DFT results

Ca2Zn2S3O (Pmm2) by WC => directionally averaged hole effective mass (harmonic mean) 0.460 m_e